Computed values

| compound | space group | theory | result |
|---|---|---|---|
| La2YTl3Se6 | C2/m | SevenNet-l3i5 (machine-learned potential) | shear modulus (Hill average) 16.81 GPa; Young's modulus (Hill average) 43.64 GPa; highest zone-centre vibration of the computed cell 145.2 cm⁻¹; energy of mixing from LaTlSe2 and YTlSe2 in the R-3m structure 3.801 meV/atom; Poisson's ratio (Hill average) 0.298; longitudinal speed of sound in a polycrystal 3.038 km/s |
| monoclinic ordered Ca2ZnSb0.5As0.5Bi | Cm | PBEsol | shear modulus (Hill average) 26.37 GPa; Young's modulus (Hill average) 65.35 GPa; Poisson's ratio (Hill average) 0.239; longitudinal speed of sound in a polycrystal 3.690 km/s; transverse speed of sound in a polycrystal 2.160 km/s; elastic Debye temperature 238.8 K |
| monoclinic Lu3CuAg2O6 | C2/m | SevenNet-0 (machine-learned potential) | shear modulus (Hill average) 29.28 GPa; Young's modulus (Hill average) 80.97 GPa; highest zone-centre vibration of the computed cell 637.8 cm⁻¹; energy of mixing from LuCuO2 and LuAgO2 in the R-3m structure 14.48 meV/atom; Poisson's ratio (Hill average) 0.382; longitudinal speed of sound in a polycrystal 4.369 km/s |
| trigonal Hg3Ga3Te2SeI3 | P31m | PBEsol+D4 | shear modulus (Hill average) 14.41 GPa; Young's modulus (Hill average) 36.64 GPa; highest zone-centre vibration of the computed cell 256.3 cm⁻¹; energy of mixing from HgGaTeI and HgGaSeI in the P3m1 structure -0.421 meV/atom; Poisson's ratio (Hill average) 0.271 |
| CsK3H4 | I4/mmm | PET-OMat-S+D3(BJ) (machine-learned potential) | shear modulus (Hill average) 9.81 GPa; Young's modulus (Hill average) 23.76 GPa; elastic constant C11 30.75 GPa; elastic constant C12 4.22 GPa; elastic constant C13 5.16 GPa; elastic constant C33 32.87 GPa |
| BaSr5O2S4 | Cm | SevenNet-0 (machine-learned potential) | shear modulus (Hill average) 26.78 GPa; Young's modulus (Hill average) 68.98 GPa; highest zone-centre vibration of the computed cell 302.9 cm⁻¹; energy of mixing from Ba3OS2 and Sr3OS2 in the P-3m1 structure 4.223 meV/atom; Poisson's ratio (Hill average) 0.288; longitudinal speed of sound in a polycrystal 4.721 km/s |
| monoclinic ordered AgGaS1.5Te0.5 | C2 | MACE-MPA-0 (machine-learned potential) | shear modulus (Hill average) 16.11 GPa; Young's modulus (Hill average) 43.37 GPa; highest zone-centre vibration of the computed cell 314.7 cm⁻¹; Poisson's ratio (Hill average) 0.346; longitudinal speed of sound in a polycrystal 3.723 km/s; transverse speed of sound in a polycrystal 1.808 km/s |
| CsLaTe2O8 | P-3m1 | PBEsol | shear modulus (Hill average) 9.93 GPa; Young's modulus (Hill average) 24.80 GPa; elastic constant C11 42.80 GPa; elastic constant C12 22.67 GPa; elastic constant C13 6.49 GPa |